coherently strained Al0.25Ga0.75N on GaN(0001), N vacancy (charge -1; 6.2 Å into the GaN from the interface at the N face (000-1) of GaN; nearest its centre are Ga at 1.8 Å, Ga at 1.8 Å and Ga at 1.8 Å) in a stack / PBEsol on HSE06 geometries (remark: atoms' shifts narrowly missed their lab check; one small model of the interface; the alloy is an ordered stand-in) / defect-induced Ga 2p core-level binding energy shift (initial-state approximation, mean of 4 atoms at 1.8 Å from the defect centre): -0.28 eV / defect-induced N 1s core-level binding energy shift (initial-state approximation, mean of 3 atoms at 3.0 Å from the defect centre): -0.19 eV / defect-induced N 1s core-level binding energy shift (initial-state approximation, mean of 2 atoms at 3.1 Å from the defect centre): -0.25 eV / defect-induced N 1s core-level binding energy shift (initial-state approximation, mean of 2 atoms at 3.2 Å from the defect centre): -0.42 eV / defect-induced initial-state Ga 2p core-level shift for one atom 3.2 Å from the defect center: -0.37 eV / defect-induced N 1s core-level binding energy shift (initial-state approximation, mean of 4 atoms at 3.3 Å from the defect centre): -0.47 eV
SiO2/GaN structure with polar interfaces, Ga dangling bond (backed by three N) with added Cl (charge 0; 0.1 Å into the amorphous SiO2 from the interface at the Ga face (0001) of GaN; nearest its centre are Cl at 1.2 Å, Ga at 1.2 Å and N at 2.1 Å) in a stack / PBEsol on HSE06 geometries (remark: atoms' shifts narrowly missed their lab check; one small model of the interface) / defect-induced initial-state Ga 2p core-level shift for one atom 3.8 Å from the defect center: 0.14 eV / defect-induced initial-state O 1s core-level shift for one atom 3.9 Å from the defect center: -0.26 eV / defect-induced Ga 2p core-level binding energy shift (initial-state approximation, single atom at 3.9 Å from the defect centre, lower-valued of 2 groups there): 0.04 eV / initial-state Ga 2p core-electron binding energy shift (ΔCEBE) induced by the defect on one atom lying 3.9 Å from its centre, the higher in value of 2 classes at that radius: 0.10 eV / defect-induced initial-state N 1s core-level shift for one atom 4.2 Å from the defect center: 0.15 eV / defect-induced initial-state Ga 2p core-level shift for one atom 4.3 Å from the defect center: 0.27 eV
Si3N4/Al0.25Ga0.75N structure with polar interfaces, N dangling bond (backed by two Si and one Ga) (charge 0; spin moment 1 μB; 1.3 Å into the amorphous Si3N4 from the interface at the metal face (0001) of Al0.25Ga0.75N; nearest its centre are N at 0.0 Å, Si at 1.7 Å and Si at 1.8 Å) in a stack / PBEsol on HSE06 geometries (remark: atoms' shifts narrowly missed their lab check; one small model of the interface; the carrier is trapped on other atoms nearby) / defect-induced initial-state Ga 2p core-level shift for one atom 3.1 Å from the defect center: 0.13 eV / defect-induced initial-state Al 2p core-level shift for one atom 3.2 Å from the defect center: -0.14 eV / defect-induced initial-state Si 2p core-level shift for one atom 3.5 Å from the defect center: -0.33 eV / defect-induced initial-state N 1s core-level shift for one atom 3.6 Å from the defect center: -0.17 eV